Relaxed structures from a DFT study of Ru(chd)(CO)3 adsorbed on Al-terminated RuAl(100) precovered with 6.2 CH3 per nm²

They can include metastable forms and reference structures, such as a clean host or a free molecule. Learned potentials proposed many of the starting structures, and made any amorphous part.

A slab (Al72C19H38O3Ru55), relaxed in rev-vdW-DF2 with the first 72 atoms held:
187
Lattice="12.6974 0 0 0 12.6974 0 0 0 30" pbc="T T F"
Al 0 0 6
Al 4.233 0 6
Al 8.465 0 6
Al 2.116 2.116 6
Al 6.349 2.116 6
Al 10.581 2.116 6
Al 0 4.233 6
Al 4.233 4.233 6
Al 8.465 4.233 6
Al 2.116 6.349 6
Al 6.349 6.349 6
Al 10.581 6.349 6
Al 0 8.465 6
Al 4.233 8.465 6
Al 8.465 8.465 6
Al 2.116 10.581 6
Al 6.349 10.581 6
Al 10.581 10.581 6
Ru 2.116 0 7.496
Ru 6.349 0 7.496
Ru 10.581 0 7.496
Ru 0 2.116 7.496
Ru 4.233 2.116 7.496
Ru 8.465 2.116 7.496
Ru 2.116 4.233 7.496
Ru 6.349 4.233 7.496
Ru 10.581 4.233 7.496
Ru 0 6.349 7.496
Ru 4.233 6.349 7.496
Ru 8.465 6.349 7.496
Ru 2.116 8.465 7.496
Ru 6.349 8.465 7.496
Ru 10.581 8.465 7.496
Ru 0 10.581 7.496
Ru 4.233 10.581 7.496
Ru 8.465 10.581 7.496
Al 0 0 8.993
Al 4.233 0 8.993
Al 8.465 0 8.993
Al 2.116 2.116 8.993
Al 6.349 2.116 8.993
Al 10.581 2.116 8.993
Al 0 4.233 8.993
Al 4.233 4.233 8.993
Al 8.465 4.233 8.993
Al 2.116 6.349 8.993
Al 6.349 6.349 8.993
Al 10.581 6.349 8.993
Al 0 8.465 8.993
Al 4.233 8.465 8.993
Al 8.465 8.465 8.993
Al 2.116 10.581 8.993
Al 6.349 10.581 8.993
Al 10.581 10.581 8.993
Ru 2.116 0 10.489
Ru 6.349 0 10.489
Ru 10.581 0 10.489
Ru 0 2.116 10.489
Ru 4.233 2.116 10.489
Ru 8.465 2.116 10.489
Ru 2.116 4.233 10.489
Ru 6.349 4.233 10.489
Ru 10.581 4.233 10.489
Ru 0 6.349 10.489
Ru 4.233 6.349 10.489
Ru 8.465 6.349 10.489
Ru 2.116 8.465 10.489
Ru 6.349 8.465 10.489
Ru 10.581 8.465 10.489
Ru 0 10.581 10.489
Ru 4.233 10.581 10.489
Ru 8.465 10.581 10.489
Al 0 0.004 11.945
Al 0 4.229 11.946
Al 4.228 4.239 11.949
Al 2.117 2.117 11.987
Al 6.351 2.116 11.976
Al 10.581 2.117 11.985
Al 8.468 4.245 11.953
Al 2.122 6.356 11.99
Al 6.351 6.364 12.007
Al 10.576 6.358 11.995
Al 4.246 8.467 11.977
Al 8.454 8.464 11.98
Al 12.689 8.464 11.961
Al 2.124 10.573 11.992
Al 6.351 10.568 12.007
Al 10.573 10.573 11.994
Al 4.229 12.69 11.95
Al 8.467 12.682 11.954
Ru 2.115 0.007 13.488
Ru 6.351 0.013 13.469
Ru 10.578 0.007 13.483
Ru 0 2.116 13.503
Ru 4.235 2.116 13.502
Ru 8.466 2.116 13.503
Ru 2.115 4.227 13.489
Ru 6.35 4.219 13.467
Ru 10.58 4.229 13.484
Ru 0.004 6.351 13.476
Ru 4.225 6.371 13.511
Ru 8.474 6.392 13.532
Ru 2.132 8.463 13.536
Ru 8.472 10.531 13.538
Ru 4.229 10.562 13.518
Ru 12.696 10.579 13.473
Ru 6.372 8.469 13.574
Ru 10.531 8.467 13.55
Al 4.235 4.243 14.72
Al 12.696 4.236 14.724
Al 8.465 4.255 14.723
Al 12.68 8.465 14.731
Al 4.234 12.688 14.724
Al 8.465 12.673 14.723
Al 12.695 12.693 14.721
Al 4.252 8.466 14.872
Al 6.355 2.117 15.048
Al 2.104 6.331 15.045
Al 6.34 6.302 15.03
Al 2.095 10.597 15.035
Al 2.122 2.118 15.053
Al 10.578 2.117 15.052
Al 10.611 6.327 15.055
Al 8.445 8.456 15.127
Al 6.344 10.631 15.05
Al 10.606 10.608 15.056
O 4.186 8.478 16.898
C 6.238 5.929 17.004
C 10.846 6.135 17.039
C 2.02 6.183 17.045
C 1.997 10.753 17.031
C 10.828 10.846 17.038
C 6.316 11.057 17.018
C 2.14 2.126 17.056
C 6.373 2.125 17.051
C 10.57 2.129 17.054
C 8.387 8.381 17.125
H 5.392 5.256 17.235
H 5.618 11.886 17.234
H 11.728 5.513 17.273
H 1.286 11.536 17.344
H 11.556 11.647 17.259
H 1.395 5.33 17.36
H 7.15 5.426 17.371
H 7.313 11.398 17.357
H 2.569 1.198 17.473
H 6.958 1.287 17.464
H 11.25 1.375 17.484
H 9.562 1.917 17.453
H 5.357 2.045 17.477
H 1.125 2.227 17.478
H 2.737 2.965 17.457
H 6.814 3.054 17.45
H 10.875 3.108 17.46
H 9.981 5.65 17.525
H 3.015 6.024 17.497
H 1.587 7.083 17.516
H 10.998 7.105 17.542
H 8.547 7.353 17.479
H 7.406 8.712 17.494
H 1.674 9.818 17.523
H 11.202 9.936 17.537
H 2.975 11.031 17.459
H 9.887 11.132 17.539
H 6.117 6.84 17.605
H 9.149 9.017 17.596
H 6.041 10.224 17.681
C 4.214 8.526 18.076
H 4.844 5.814 19.552
H 6.809 7.384 19.661
Ru 4.19 8.612 19.95
C 4.111 10.546 19.972
O 4.078 11.694 20.048
C 2.326 8.229 20.239
C 4.88 6.527 20.381
C 6 7.426 20.393
O 1.225 7.961 20.44
C 5.905 8.488 21.332
H 6.642 9.293 21.351
H 3.295 5.611 21.5
C 4.289 6.043 21.689
H 4.913 5.217 22.075
C 4.712 8.489 22.131
C 4.205 7.186 22.719
H 4.534 9.381 22.739
H 3.171 7.32 23.069
H 4.804 6.946 23.616

A slab (Al72C19H38O3Ru55), relaxed in rev-vdW-DF2 with the first 72 atoms held:
187
Lattice="12.6974 0 0 0 12.6974 0 0 0 30" pbc="T T F"
Al 0 0 6
Al 4.233 0 6
Al 8.465 0 6
Al 2.116 2.116 6
Al 6.349 2.116 6
Al 10.581 2.116 6
Al 0 4.233 6
Al 4.233 4.233 6
Al 8.465 4.233 6
Al 2.116 6.349 6
Al 6.349 6.349 6
Al 10.581 6.349 6
Al 0 8.465 6
Al 4.233 8.465 6
Al 8.465 8.465 6
Al 2.116 10.581 6
Al 6.349 10.581 6
Al 10.581 10.581 6
Ru 2.116 0 7.496
Ru 6.349 0 7.496
Ru 10.581 0 7.496
Ru 0 2.116 7.496
Ru 4.233 2.116 7.496
Ru 8.465 2.116 7.496
Ru 2.116 4.233 7.496
Ru 6.349 4.233 7.496
Ru 10.581 4.233 7.496
Ru 0 6.349 7.496
Ru 4.233 6.349 7.496
Ru 8.465 6.349 7.496
Ru 2.116 8.465 7.496
Ru 6.349 8.465 7.496
Ru 10.581 8.465 7.496
Ru 0 10.581 7.496
Ru 4.233 10.581 7.496
Ru 8.465 10.581 7.496
Al 0 0 8.993
Al 4.233 0 8.993
Al 8.465 0 8.993
Al 2.116 2.116 8.993
Al 6.349 2.116 8.993
Al 10.581 2.116 8.993
Al 0 4.233 8.993
Al 4.233 4.233 8.993
Al 8.465 4.233 8.993
Al 2.116 6.349 8.993
Al 6.349 6.349 8.993
Al 10.581 6.349 8.993
Al 0 8.465 8.993
Al 4.233 8.465 8.993
Al 8.465 8.465 8.993
Al 2.116 10.581 8.993
Al 6.349 10.581 8.993
Al 10.581 10.581 8.993
Ru 2.116 0 10.489
Ru 6.349 0 10.489
Ru 10.581 0 10.489
Ru 0 2.116 10.489
Ru 4.233 2.116 10.489
Ru 8.465 2.116 10.489
Ru 2.116 4.233 10.489
Ru 6.349 4.233 10.489
Ru 10.581 4.233 10.489
Ru 0 6.349 10.489
Ru 4.233 6.349 10.489
Ru 8.465 6.349 10.489
Ru 2.116 8.465 10.489
Ru 6.349 8.465 10.489
Ru 10.581 8.465 10.489
Ru 0 10.581 10.489
Ru 4.233 10.581 10.489
Ru 8.465 10.581 10.489
Al 12.695 8.447 11.946
Al 2.142 10.594 11.945
Al 4.224 0.014 11.983
Al 8.445 0.018 11.978
Al 12.687 0.017 11.98
Al 2.111 2.129 11.982
Al 6.338 2.125 11.982
Al 10.602 2.104 11.975
Al 0.004 4.233 12.002
Al 4.23 4.228 12.016
Al 8.459 4.23 11.979
Al 2.133 6.324 11.978
Al 6.34 6.345 11.976
Al 10.578 6.332 11.959
Al 4.221 8.457 11.98
Al 8.466 8.477 11.963
Al 6.379 10.572 11.971
Al 10.566 10.58 11.959
Ru 12.691 10.56 13.409
Ru 2.111 0.033 13.503
Ru 0.007 2.126 13.533
Ru 4.178 2.114 13.547
Ru 8.516 2.137 13.499
Ru 10.579 4.169 13.52
Ru 6.351 4.275 13.544
Ru 8.441 6.321 13.485
Ru 0.014 6.361 13.49
Ru 4.254 6.351 13.536
Ru 2.102 8.455 13.469
Ru 6.316 8.462 13.484
Ru 10.61 8.479 13.489
Ru 4.299 10.586 13.486
Ru 8.49 10.646 13.527
Ru 6.324 12.658 13.494
Ru 10.543 12.69 13.496
Ru 2.103 4.206 13.557
Al 6.343 2.116 14.71
Al 10.576 6.333 14.705
Al 8.464 8.471 14.693
Al 2.15 10.588 14.674
Al 2.133 6.341 14.846
Al 0.001 8.503 14.938
Al 10.599 10.583 14.928
Al 12.678 12.647 14.877
Al 4.204 8.483 15.011
Al 6.399 10.537 15.041
Al 8.392 0.084 15.055
Al 10.643 2.035 15.076
Al 2.072 2.1 15.107
Al 4.226 4.238 15.084
Al 8.48 4.226 15.068
Al 12.669 4.277 15.057
Al 6.357 6.39 15.066
Al 4.223 12.68 15.055
C 11.931 10.653 16.536
O 12.619 11.744 16.578
O 1.777 6.759 16.8
C 7.945 0.549 16.963
C 10.894 1.552 17.017
C 12.446 4.593 17.032
C 6.57 6.606 17.039
C 3.97 8.712 16.979
H 9.224 9.083 16.978
C 6.852 10.328 16.978
C 4.128 12.477 17.032
H 6.878 0.34 17.138
H 8.111 1.628 17.111
C 1.85 1.937 17.086
C 8.69 4.307 17.053
C 4.12 4.369 17.076
C 1.018 7.64 17.111
H 3.062 9.318 17.115
H 7.873 10.7 17.123
H 10.624 0.496 17.158
H 11.895 5.539 17.173
H 7.562 7.038 17.247
H 6.84 9.263 17.247
H 11.95 1.652 17.303
H 4.546 11.515 17.347
H 1.374 0.979 17.352
H 9.604 3.789 17.364
H 3.11 4.129 17.434
H 8.784 5.35 17.388
H 4.356 5.386 17.418
H 10.491 6.974 17.356
H 3.081 12.488 17.359
H 1.221 2.736 17.493
H 11.865 3.806 17.527
H 5.822 7.28 17.471
H 3.819 7.775 17.532
H 4.784 9.262 17.461
H 4.649 0.576 17.59
H 2.814 1.974 17.608
H 4.82 3.68 17.583
H 7.847 3.867 17.61
H 0.701 4.703 17.57
H 6.519 5.654 17.581
H 10.297 2.128 17.736
H 6.224 10.862 17.703
H 8.504 0.037 17.76
Ru 12.617 8.99 17.762
C 10.674 7.871 17.96
C 9.526 8.838 18.017
H 9.752 11.006 18.118
C 1.344 10.088 18.427
H 8.644 8.351 18.468
C 9.886 10.127 18.766
O 2.047 10.763 19.042
C 11.493 7.678 19.12
C 11.312 10.085 19.254
H 11.912 6.709 19.397
H 9.208 10.281 19.625
H 11.706 11.024 19.657
C 11.843 8.87 19.81
H 12.55 8.858 20.641

A slab (Al72C19H38O3Ru55), relaxed in rev-vdW-DF2 with the first 72 atoms held:
187
Lattice="12.6974 0 0 0 12.6974 0 0 0 30" pbc="T T F"
Al 0 0 6
Al 4.233 0 6
Al 8.465 0 6
Al 2.116 2.116 6
Al 6.349 2.116 6
Al 10.581 2.116 6
Al 0 4.233 6
Al 4.233 4.233 6
Al 8.465 4.233 6
Al 2.116 6.349 6
Al 6.349 6.349 6
Al 10.581 6.349 6
Al 0 8.465 6
Al 4.233 8.465 6
Al 8.465 8.465 6
Al 2.116 10.581 6
Al 6.349 10.581 6
Al 10.581 10.581 6
Ru 2.116 0 7.496
Ru 6.349 0 7.496
Ru 10.581 0 7.496
Ru 0 2.116 7.496
Ru 4.233 2.116 7.496
Ru 8.465 2.116 7.496
Ru 2.116 4.233 7.496
Ru 6.349 4.233 7.496
Ru 10.581 4.233 7.496
Ru 0 6.349 7.496
Ru 4.233 6.349 7.496
Ru 8.465 6.349 7.496
Ru 2.116 8.465 7.496
Ru 6.349 8.465 7.496
Ru 10.581 8.465 7.496
Ru 0 10.581 7.496
Ru 4.233 10.581 7.496
Ru 8.465 10.581 7.496
Al 0 0 8.993
Al 4.233 0 8.993
Al 8.465 0 8.993
Al 2.116 2.116 8.993
Al 6.349 2.116 8.993
Al 10.581 2.116 8.993
Al 0 4.233 8.993
Al 4.233 4.233 8.993
Al 8.465 4.233 8.993
Al 2.116 6.349 8.993
Al 6.349 6.349 8.993
Al 10.581 6.349 8.993
Al 0 8.465 8.993
Al 4.233 8.465 8.993
Al 8.465 8.465 8.993
Al 2.116 10.581 8.993
Al 6.349 10.581 8.993
Al 10.581 10.581 8.993
Ru 2.116 0 10.489
Ru 6.349 0 10.489
Ru 10.581 0 10.489
Ru 0 2.116 10.489
Ru 4.233 2.116 10.489
Ru 8.465 2.116 10.489
Ru 2.116 4.233 10.489
Ru 6.349 4.233 10.489
Ru 10.581 4.233 10.489
Ru 0 6.349 10.489
Ru 4.233 6.349 10.489
Ru 8.465 6.349 10.489
Ru 2.116 8.465 10.489
Ru 6.349 8.465 10.489
Ru 10.581 8.465 10.489
Ru 0 10.581 10.489
Ru 4.233 10.581 10.489
Ru 8.465 10.581 10.489
Al 6.345 10.593 11.932
Al 4.221 12.695 11.941
Al 8.486 0.011 11.952
Al 12.69 0.007 11.973
Al 2.108 2.13 11.987
Al 6.361 2.127 11.967
Al 10.596 2.127 12.01
Al 4.228 4.247 11.986
Al 8.473 4.233 11.977
Al 12.687 4.23 12.025
Al 2.099 6.335 11.984
Al 6.35 6.326 11.975
Al 10.61 6.348 12.001
Al 0.004 8.455 12.007
Al 4.213 8.46 11.959
Al 8.493 8.454 11.964
Al 2.096 10.572 11.958
Al 10.572 10.575 11.972
Ru 6.347 0.019 13.445
Ru 6.342 8.471 13.411
Ru 2.08 0.02 13.46
Ru 4.26 2.146 13.478
Ru 8.469 2.169 13.501
Ru 2.118 4.203 13.533
Ru 6.351 4.209 13.517
Ru 8.496 6.332 13.465
Ru 4.233 6.356 13.496
Ru 2.126 8.448 13.517
Ru 8.474 10.55 13.474
Ru 4.23 10.554 13.504
Ru 12.62 10.581 13.517
Ru 10.627 12.693 13.512
Ru 0.002 2.104 13.568
Ru 10.57 4.236 13.573
Ru 12.687 6.348 13.564
Ru 10.601 8.474 13.557
Al 4.212 0.018 14.686
Al 8.485 0.013 14.682
Al 2.072 10.591 14.703
Al 6.372 10.604 14.711
Al 2.12 6.324 14.862
Al 6.349 6.371 14.864
Al 8.45 8.408 14.87
Al 4.284 8.451 14.941
Al 2.162 2.09 15.045
Al 6.379 2.069 15.035
Al 4.244 4.237 15.011
Al 10.555 2.108 15.082
Al 0.013 4.216 15.093
Al 8.43 4.283 15.071
Al 10.589 6.365 15.09
Al 0.03 8.487 15.076
Al 10.496 10.585 15.086
Al 0.011 12.678 15.076
C 6.51 7.648 16.53
O 7.639 8.262 16.6
O 2.494 6.6 16.842
H 4.509 11.627 16.83
C 2.64 1.659 16.947
H 7.264 0.7 17.04
C 6.536 1.531 16.971
C 4.394 4.255 16.996
C 8.017 4.574 17.011
H 6.658 10.704 17.012
C 9.939 10.693 17.02
H 2.524 0.578 17.11
H 3.693 1.909 17.113
C 10.289 1.983 17.061
C 0.235 4.132 17.08
C 10.551 6.531 17.083
C 0.234 8.748 17.055
C 0.166 12.447 17.06
H 6.981 4.283 17.222
C 3.505 7.157 17.182
H 9.066 10.046 17.204
H 9.229 1.795 17.289
H 4.959 5.155 17.262
H 8.114 5.641 17.257
H 0.857 9.634 17.263
H 9.626 11.728 17.257
H 1.051 11.837 17.316
H 5.586 1.134 17.364
H 0.142 3.094 17.428
H 4.96 3.405 17.395
H 1.23 4.49 17.385
H 9.863 7.327 17.416
H 10.874 1.171 17.512
H 3.429 4.29 17.521
H 11.548 6.776 17.465
H 11.964 8.931 17.54
H 11.993 11.93 17.478
H 0.277 0.706 17.589
H 10.568 2.915 17.573
H 12.187 4.729 17.62
H 10.234 5.598 17.565
H 0.694 7.89 17.562
H 2.059 2.17 17.729
H 6.882 2.306 17.668
H 8.667 4.019 17.703
H 2.806 10.057 17.693
H 10.702 10.418 17.763
C 4.699 11.225 17.844
Ru 4.953 8.043 17.906
C 6.172 10.87 18.01
C 3.826 10.011 18.084
H 6.747 11.705 18.447
H 4.402 12.03 18.541
C 6.338 9.621 18.831
C 5.604 6.554 18.943
H 7.367 9.313 19.032
C 3.984 9.365 19.359
O 5.95 5.759 19.7
C 5.344 9.213 19.76
H 3.156 8.985 19.957
H 5.6 8.671 20.672

A slab (Al72C19H38O3Ru55), relaxed in rev-vdW-DF2 with the first 72 atoms held:
187
Lattice="12.6974 0 0 0 12.6974 0 0 0 30" pbc="T T F"
Al 0 0 6
Al 4.233 0 6
Al 8.465 0 6
Al 2.116 2.116 6
Al 6.349 2.116 6
Al 10.581 2.116 6
Al 0 4.233 6
Al 4.233 4.233 6
Al 8.465 4.233 6
Al 2.116 6.349 6
Al 6.349 6.349 6
Al 10.581 6.349 6
Al 0 8.465 6
Al 4.233 8.465 6
Al 8.465 8.465 6
Al 2.116 10.581 6
Al 6.349 10.581 6
Al 10.581 10.581 6
Ru 2.116 0 7.496
Ru 6.349 0 7.496
Ru 10.581 0 7.496
Ru 0 2.116 7.496
Ru 4.233 2.116 7.496
Ru 8.465 2.116 7.496
Ru 2.116 4.233 7.496
Ru 6.349 4.233 7.496
Ru 10.581 4.233 7.496
Ru 0 6.349 7.496
Ru 4.233 6.349 7.496
Ru 8.465 6.349 7.496
Ru 2.116 8.465 7.496
Ru 6.349 8.465 7.496
Ru 10.581 8.465 7.496
Ru 0 10.581 7.496
Ru 4.233 10.581 7.496
Ru 8.465 10.581 7.496
Al 0 0 8.993
Al 4.233 0 8.993
Al 8.465 0 8.993
Al 2.116 2.116 8.993
Al 6.349 2.116 8.993
Al 10.581 2.116 8.993
Al 0 4.233 8.993
Al 4.233 4.233 8.993
Al 8.465 4.233 8.993
Al 2.116 6.349 8.993
Al 6.349 6.349 8.993
Al 10.581 6.349 8.993
Al 0 8.465 8.993
Al 4.233 8.465 8.993
Al 8.465 8.465 8.993
Al 2.116 10.581 8.993
Al 6.349 10.581 8.993
Al 10.581 10.581 8.993
Ru 2.116 0 10.489
Ru 6.349 0 10.489
Ru 10.581 0 10.489
Ru 0 2.116 10.489
Ru 4.233 2.116 10.489
Ru 8.465 2.116 10.489
Ru 2.116 4.233 10.489
Ru 6.349 4.233 10.489
Ru 10.581 4.233 10.489
Ru 0 6.349 10.489
Ru 4.233 6.349 10.489
Ru 8.465 6.349 10.489
Ru 2.116 8.465 10.489
Ru 6.349 8.465 10.489
Ru 10.581 8.465 10.489
Ru 0 10.581 10.489
Ru 4.233 10.581 10.489
Ru 8.465 10.581 10.489
Al 4.237 4.233 11.948
Al 4.239 8.464 11.945
Al 4.226 0.002 11.952
Al 12.693 0.007 11.956
Al 2.131 2.116 11.98
Al 6.367 2.117 11.989
Al 10.57 2.111 11.995
Al 8.474 4.233 11.986
Al 12.693 4.238 11.951
Al 6.367 6.345 11.999
Al 10.569 6.342 11.996
Al 2.115 6.352 11.98
Al 8.454 8.461 11.98
Al 12.686 8.478 11.957
Al 2.108 10.59 11.979
Al 6.357 10.581 11.999
Al 10.574 10.562 11.985
Al 8.461 12.692 11.987
Ru 2.077 0.005 13.535
Ru 6.379 0.002 13.506
Ru 0.039 2.111 13.454
Ru 4.243 2.116 13.464
Ru 2.109 4.242 13.511
Ru 6.384 4.226 13.507
Ru 10.572 4.237 13.517
Ru 0.014 6.355 13.477
Ru 4.228 6.351 13.462
Ru 2.112 8.477 13.496
Ru 6.381 8.461 13.511
Ru 10.523 8.456 13.496
Ru 0.011 10.63 13.491
Ru 4.211 10.583 13.456
Ru 10.561 12.643 13.481
Ru 8.458 2.091 13.563
Ru 8.464 6.368 13.576
Ru 8.461 10.567 13.553
Al 4.236 0.001 14.709
Al 4.248 4.235 14.711
Al 4.249 8.468 14.713
Al 12.666 8.49 14.701
Al 12.683 4.225 14.751
Al 12.654 0.037 14.914
Al 10.625 2.076 14.87
Al 8.48 4.234 14.901
Al 2.174 2.126 15.047
Al 2.129 6.373 15.046
Al 10.613 6.368 15.047
Al 10.622 10.524 15.047
Al 6.293 10.587 15.038
Al 6.322 2.115 15.063
Al 6.309 6.325 15.055
Al 8.431 8.469 15.105
Al 2.112 10.587 15.065
Al 8.467 12.661 15.059
O 12.319 0.561 16.739
C 11.489 1.522 16.721
O 8.694 4.151 16.89
C 2.348 2.126 17.04
C 6.063 2.195 17.05
C 5.959 6.117 17.02
C 2.248 6.5 17.035
C 11.013 6.509 17.001
C 11.121 10.331 16.99
C 5.79 10.608 16.985
C 8.432 12.573 17.043
C 8.237 8.483 17.091
H 12.043 9.725 17.083
C 2.076 10.62 17.063
H 5.25 5.29 17.205
H 11.969 6.011 17.221
H 5.119 9.763 17.228
H 5.225 11.527 17.228
H 5.497 3.094 17.345
H 3.062 7.184 17.332
H 11.138 7.566 17.286
H 2.779 1.173 17.396
H 5.489 1.327 17.418
H 3.01 2.933 17.396
H 7.197 8.273 17.368
H 1.276 11.28 17.439
H 11.366 11.301 17.446
H 8.896 11.652 17.423
H 7.407 12.621 17.43
H 8.983 0.734 17.455
C 9.549 3.515 17.456
H 2.456 5.531 17.518
H 1.324 6.892 17.491
H 5.499 7.015 17.465
H 8.482 9.467 17.512
H 1.902 9.62 17.496
H 3.024 10.99 17.485
H 1.382 2.246 17.552
H 7.012 2.215 17.606
H 6.87 5.894 17.599
H 8.87 7.734 17.584
H 10.36 9.841 17.61
H 10.255 6.085 17.676
H 6.638 10.557 17.68
Ru 10.86 2.581 18.352
C 12.291 3.821 18.612
O 0.434 4.532 18.965
H 10.483 12.506 19.038
H 0.15 0.629 19.25
C 10.721 0.735 19.562
C 12.055 1.205 19.736
H 8.64 1.415 19.776
C 9.692 1.637 19.968
C 10.145 2.879 20.508
H 9.394 3.661 20.652
H 0.695 2.464 20.856
C 12.437 1.938 21.004
C 11.333 2.921 21.444
H 11.723 3.948 21.495
H 12.622 1.187 21.792
H 10.983 2.678 22.464

A slab (Al72C19H38O3Ru55), relaxed in rev-vdW-DF2 with the first 72 atoms held:
187
Lattice="12.6974 0 0 0 12.6974 0 0 0 30" pbc="T T F"
Al 0 0 6
Al 4.233 0 6
Al 8.465 0 6
Al 2.116 2.116 6
Al 6.349 2.116 6
Al 10.581 2.116 6
Al 0 4.233 6
Al 4.233 4.233 6
Al 8.465 4.233 6
Al 2.116 6.349 6
Al 6.349 6.349 6
Al 10.581 6.349 6
Al 0 8.465 6
Al 4.233 8.465 6
Al 8.465 8.465 6
Al 2.116 10.581 6
Al 6.349 10.581 6
Al 10.581 10.581 6
Ru 2.116 0 7.496
Ru 6.349 0 7.496
Ru 10.581 0 7.496
Ru 0 2.116 7.496
Ru 4.233 2.116 7.496
Ru 8.465 2.116 7.496
Ru 2.116 4.233 7.496
Ru 6.349 4.233 7.496
Ru 10.581 4.233 7.496
Ru 0 6.349 7.496
Ru 4.233 6.349 7.496
Ru 8.465 6.349 7.496
Ru 2.116 8.465 7.496
Ru 6.349 8.465 7.496
Ru 10.581 8.465 7.496
Ru 0 10.581 7.496
Ru 4.233 10.581 7.496
Ru 8.465 10.581 7.496
Al 0 0 8.993
Al 4.233 0 8.993
Al 8.465 0 8.993
Al 2.116 2.116 8.993
Al 6.349 2.116 8.993
Al 10.581 2.116 8.993
Al 0 4.233 8.993
Al 4.233 4.233 8.993
Al 8.465 4.233 8.993
Al 2.116 6.349 8.993
Al 6.349 6.349 8.993
Al 10.581 6.349 8.993
Al 0 8.465 8.993
Al 4.233 8.465 8.993
Al 8.465 8.465 8.993
Al 2.116 10.581 8.993
Al 6.349 10.581 8.993
Al 10.581 10.581 8.993
Ru 2.116 0 10.489
Ru 6.349 0 10.489
Ru 10.581 0 10.489
Ru 0 2.116 10.489
Ru 4.233 2.116 10.489
Ru 8.465 2.116 10.489
Ru 2.116 4.233 10.489
Ru 6.349 4.233 10.489
Ru 10.581 4.233 10.489
Ru 0 6.349 10.489
Ru 4.233 6.349 10.489
Ru 8.465 6.349 10.489
Ru 2.116 8.465 10.489
Ru 6.349 8.465 10.489
Ru 10.581 8.465 10.489
Ru 0 10.581 10.489
Ru 4.233 10.581 10.489
Ru 8.465 10.581 10.489
Al 2.12 6.349 11.946
Al 6.343 6.352 11.946
Al 0.001 -0.001 11.987
Al 2.1 2.125 11.951
Al 6.358 2.112 11.954
Al 10.577 2.109 11.979
Al 4.23 4.236 11.984
Al 8.474 4.23 11.983
Al 12.686 4.224 11.995
Al 10.586 6.348 11.964
Al 4.233 8.472 11.992
Al 8.473 8.466 11.989
Al 12.689 8.469 11.993
Al 2.107 10.572 11.955
Al 6.355 10.582 11.963
Al 10.575 10.589 11.981
Al 4.241 12.694 11.977
Al 8.478 12.694 11.98
Ru 2.127 0.001 13.448
Ru 6.324 -0.001 13.5
Ru 10.639 0.001 13.539
Ru 4.231 2.125 13.495
Ru 12.643 2.117 13.532
Ru 8.497 2.152 13.518
Ru 2.118 4.234 13.485
Ru 6.342 4.229 13.483
Ru 4.232 6.35 13.502
Ru 8.469 6.343 13.465
Ru 12.696 6.344 13.476
Ru 2.119 8.465 13.487
Ru 6.343 8.47 13.497
Ru 8.5 10.54 13.532
Ru 4.232 10.586 13.53
Ru 12.647 10.574 13.529
Ru 10.578 4.188 13.553
Ru 10.587 8.507 13.551
Al 2.089 2.116 14.711
Al 6.364 2.12 14.739
Al 2.111 6.348 14.728
Al 6.352 6.347 14.72
Al 10.584 6.347 14.729
Al 2.084 10.583 14.723
Al 8.476 12.696 14.727
Al 6.368 10.58 14.762
Al 4.197 0.025 15.039
Al 10.566 2.086 15.111
Al 0.012 4.243 15.063
Al 4.23 4.227 15.056
Al 8.44 4.271 15.063
Al 0.02 8.442 15.065
Al 8.455 8.409 15.055
Al 4.223 8.466 15.061
Al 10.577 10.61 15.112
Al 0.08 12.693 15.065
C 4.078 0.255 17.015
C 8.148 4.422 17.04
C 0.222 8.247 17.047
C 8.261 8.157 17.031
C 0.554 12.677 17.017
C 10.409 2.016 17.097
C 4.237 4.213 17.055
C 0.173 4.363 17.053
C 4.201 8.448 17.061
C 10.552 10.734 17.101
H 1.318 11.906 17.234
H 0.999 0.942 17.33
H 3.354 1.045 17.277
H 7.263 5.042 17.265
H 0.876 7.393 17.299
H 7.529 7.363 17.267
H 5.041 0.573 17.445
H 9.466 1.519 17.387
H 1.059 4.948 17.355
H 10.375 11.777 17.405
H 10.392 3.018 17.548
H 0.267 3.371 17.525
H 7.965 3.438 17.503
H 5.014 3.547 17.466
H 3.274 3.866 17.47
H 11.994 4.852 17.514
H 4.422 5.216 17.478
H 3.619 7.605 17.471
H 9.207 7.867 17.519
H 5.22 8.366 17.476
H 0.673 9.137 17.518
H 7.906 9.073 17.529
H 3.753 9.368 17.476
H 11.511 10.429 17.544
H 11.231 1.461 17.568
H 9.001 4.876 17.572
H 11.956 8.068 17.554
H 9.769 10.113 17.557
H 8.213 11.908 17.628
H 3.763 12.047 17.557
H 12.407 12.478 17.689
H 5.809 10.997 17.938
H 7.048 0.489 18.002
C 7.544 12.296 18.423
C 6.497 11.25 18.753
H 9.42 12.39 19.539
H 6.42 9.168 19.553
C 6.797 10.185 19.675
C 8.361 12.676 19.671
H 8.353 1.068 19.824
O 2.833 10.592 19.983
O 5.11 1.974 20.155
C 3.869 10.995 20.3
C 5.243 0.854 20.402
Ru 5.601 11.701 20.738
C 7.499 10.583 20.841
C 7.814 11.983 20.907
H 7.682 9.886 21.66
H 8.207 12.349 21.859
C 5.249 11.681 22.628
O 5.067 11.678 23.767
